GaNiRuMn [I4̄m2] by DFT-HSE06 -> magnetic moment per atom 1.11 μB per atom
CuAu₇ [Fmmm] by DFT-PBEsol -> lowest Γ-point phonon frequency excluding acoustic modes (imaginary reported as negative) 41.77 cm^-1
molybdenum nickel boride [Immm] by DFT-r2SCAN -> enthalpy of formation -0.50 eV per atom
PdCo₃Ni₂ [P6̄m2], -0.5% biaxial strain in the (11-20) plane by DFT-r2SCAN -> (112̄0) out-of-plane strain 0.507 %
Be₂BaP₂ [I4/mmm] by mBEEF -> CBM effective mass 0.53 m_0
ordered Mg₀.₂₅Hg₀.₂₅Zn₀.₅Se [P4̄m2] by DFT-PBEsol -> lowest Γ-point phonon frequency excluding acoustic modes (imaginary reported as negative) 28.80 cm^-1
InYAgNaI₆ [R3], +2% biaxial strain in the (0001) plane, other dimensions held by DFT-PBEsol (remark: without LO-TO splitting) -> top zone-centre optical mode 152 cm^-1
RhCaO₆Cl [P312] by DFT-PBEsol (remark: doubtful: two programs disagree under PBEsol) -> mean clamped-ion dielectric constant 10.50, directionally averaged long-wavelength refractive index 3.241